| Crystal | Space group | System | Functional | Remark | Result |
|---|---|---|---|---|---|
| HfZrO4 | Pc | Y on Hf's site next to a vacancy of O, polar orthorhombic phase, Hf and Zr in alternate (001) planes, charge 0, spin 1/2, on the O site with 2 Hf and 1 Zr at a mean 2.11 Å, about C1 symmetry, nucleus: O with 2 Zr at 2.08 to 2.19 Å, 1 Hf at 2.10 Å and 1 Y at 3.02 Å, 4.75 Å from the atom with the most spin | DD-PBE0 on HSE06 geometries | - | Fermi contact hyperfine coupling a<sub>iso</sub> of ¹⁷O -9.52 MHz; anisotropic ¹⁷O hyperfine coupling constant b (A∥ = a + 2b) -2.97 MHz; ¹⁷O quadrupolar coupling constant C<sub>Q</sub> -1.28 MHz; integrated spin magnetization in the atom's Voronoi volume 0.039 electrons |
| amorphous In-Zn oxide (In:Zn = 1:5) | - | O atom (bonded to 2 In and 2 Zn; 3.04 Å from the defect) at an O vacancy (charge 0; the missing O was bonded to 4 Zn; nearest metals Zn at 1.6 Å, Zn at 1.7 Å, Zn at 1.8 Å, Zn at 2.0 Å and Zn at 3.4 Å) | HSE06 on r2SCAN geometries | such values missed their lab check; a learned potential made the glass | ¹⁷O quadrupole coupling constant (C_Q) 2.63 MHz |
| ruthenium monoaluminide | Pm-3m | defect pair of interstitial oxygen and off-center fluorine substituting for ruthenium, CsCl type structure, 108-site supercell, 2.60 Å apart, sharing no host neighbours, F beside 2 Al, O beside 2 Al | RPBE on rescaled r2SCAN geometries | not checked against measurements; may include binding to the vacancy beside F | binding energy of the complex (positive if association is favoured) 1.196 eV |
| Al7BN8 | Cm | Ag on B's site, an ordered alloy | DD-RSH-CAM | a charge may not be stable; the carriers may be the host's own | q<sub>min</sub> (lowest stable charge state) -4 e |
| bulk AlP (F-43m) in which Cd substitutes for 6.25% of the Al (N_Cd = 1.5×10²¹ cm⁻³) | - | regularly spaced neutral dopants, constrained to the pristine r2SCAN cell | r2SCAN | not checked against measurements | average relative lattice constant change expected on relaxing the supercell 0.425 %; doping-induced linear strain coefficient β (ε = βN) 2.80 Å³; calculated bandgap variation arising from impurity-induced lattice strain alone 0.023 eV |
| bare (10-10) surface of GaN | - | ordered monolayer of the carboxylic acid C5H10O2 (R-COOH → RCOO* + H*, R = butyl, H* on a surface anion), 4.06 molecules/nm², 2 per cell | optB88-vdW on rev-vdW-DF2 geometries | not checked against measurements | ΔE<sub>rxn</sub> per molecule (vs uncoated surface + gas, negative if favourable) -3.63 eV |
| m-zirconium oxide | - | palladium substituting for zirconium (PdZr), net magnetization 0 μB (q = 0), 1 μB (q = -1) | HSE06 | the host also self-traps holes; such values missed their lab check | free-to-bound emission linewidth at 0 K (hole capture in charge state -1) 0.57 eV |
| the gas-phase protolysis Mo(CH2CHCH2)4 + HCOOH → Mo(CH2CHCH2)3(HCOO) + CH3CHCH2 | - | - | PBE0-D3(BJ)//ωB97X-D3(BJ) | the same calculation in ωB97M-V missed its lab check on activation energies; part of the path wasn't followed, so the barrier may be higher | enthalpy of activation at 298 K (singlet pathway, from separated reactants) 96.7 kJ/mol |
| indium gallium oxide (amorphous, 1 In per 2 Ga) | - | O atom (bonded to 2 In and 1 Ga; 2.93 Å from the defect) at interstitial H (charge -1; as a hydroxyl; nearest metals Ga at 2.4 Å, Ga at 2.5 Å, Ga at 2.8 Å, In at 2.9 Å and In at 3.2 Å) | LAK on r2SCAN geometries | such values missed their lab check; a learned potential made the glass; metals trap two of the electrons, and in HSE06 such forms are almost never as stable as charge +1; includes a lasting rearrangement of the glass | ¹⁷O quadrupole coupling constant (C_Q) 4.86 MHz |
| initially bare amorphous HfO2, then modified (O replaced by 2 F: 0.8 per nm²) | - | recoil ejection of Hf from the surface, kick along the outward normal to the Hf atom, which has 5 Hf-O and 1 Hf-F bonds to the surface and lies 1.08 Å below the highest atom, 1.19 nm² cell at 0 K, one trajectory after a recoil of 19.77 eV | r2SCAN molecular dynamics | a learned potential made the glass | net potential-energy increase ΔE<sub>p</sub> after 12.97 fs 2.11 eV; net potential-energy increase ΔE<sub>p</sub> after 23.71 fs 4.16 eV; net potential-energy increase ΔE<sub>p</sub> after 37.94 fs 6.19 eV; net potential-energy increase ΔE<sub>p</sub> after 51.05 fs 6.74 eV; net potential-energy increase ΔE<sub>p</sub> after 67.38 fs 8.69 eV; net potential-energy increase ΔE<sub>p</sub> after 84.94 fs 11.15 eV |
| rhodium aluminide | Pm-3m | tin substituting for aluminum (SnAl) | r2SCAN | not checked against measurements | dissolution energy of Sn with elemental bulk Sn and Al as reference states 2.35 eV |
| hydroxylated α-Al<sub>2</sub>O<sub>3</sub>(0001) with 15.3 bridging OH per nm² | - | reaction O-Ta(NtBu)(NEt2)2* + H2O → O-Ta(NtBu)(NEt2)(OH)* + HNEt2 (co-reactant's ligand exchange; following O-H* + Ta(NtBu)(NEt2)3 → O-Ta(NtBu)(NEt2)2* + HNEt2; the grafted Ta is bonded to one O and two OH of the surface), 1.37 nm² supercell | rev-vdW-DF2//r2SCAN+rVV10 | not checked against measurements; includes a rearrangement of the surface | E(pre-reaction complex) − E(surface) − E(gas-phase reactant) -0.72 eV |
| standard-density a-SiO<sub>2</sub> network prepared by the bond-switch technique | - | reaction Si-O + H2 → Si-H + H-O of one molecule with one Si-O bond, transition state for one 1.64 Å Si–O bond chosen for a low TS energy, attacked Si bonded to 4 O, leaving O bonded to 2 Si with a bond angle of 129° | r2SCAN+rVV10 | the glass is a bond-switching model | imaginary vibrational frequency with the remaining glass atoms frozen 1100 cm^-1; distance between the attacked Si and the leaving O 1.84 Å; r(Si_attacked–H_mol) for the molecule's attacking atom 1.65 Å; internuclear distance r between the attacking and transferred H atoms of the molecule 1.15 Å; O···H distance (leaving atom to transferred atom) 1.13 Å |
| gallium zinc oxide (amorphous, 2 Ga per 1 Zn) | - | O atom (bonded to 2 Ga and 1 Zn at 1.83 to 1.91 Å), melt-quench model no. 7, without defects | r2SCAN | such values missed their lab check; a learned potential made the glass | ¹⁷O quadrupole coupling constant (C_Q) 3.98 MHz; quadrupole asymmetry parameter η 0.62 |
| H-terminated Ge(100)-(2×1), one H per dimer atom | - | etch step (*Ge)GeF3 + F(g) → *Ge• + GeF4(g) (F• breaking the last Ge-Ge back bond; once the site has reacted with 2 HF), 1.28 nm² surface cell | RPBE//r2SCAN+rVV10 | r2SCAN+rVV10 missed its lab check on barriers; a barrierless path may exist; its electronic state is in doubt; semilocal DFT tends to lower or remove radicals' barriers | transition-state energy relative to the initial state of the path 0.31 eV; ΔE<sub>TS</sub> (relative to the separated reactants) -2.73 eV; reverse activation energy from the adsorbed products 0.29 eV; E<sub>a</sub>,overall (largest rise from any state to a later one, incl. desorption) 0.31 eV |
| MFM capacitor at V = 0 (film: Pca21 Hf<sub>0.5</sub>Zr<sub>0.5</sub>O<sub>2</sub> (111), both electrodes: Ru (0001)) | - | 6 cation planes thick, ordered alloy, hcp Ru strained to fit the film, single domain, polarization counted from cubic fluorite, with Ga in place of all the outermost cations and 1/2 O removed for each outermost cation at its top interface | r2SCAN+rVV10 | not checked against measurements; an interface reacted; such voltages were far off in lab checks, mostly with the wrong sign | built-in voltage V<sub>bi</sub> (top minus bottom electron barrier, D = 0) 0.45 V |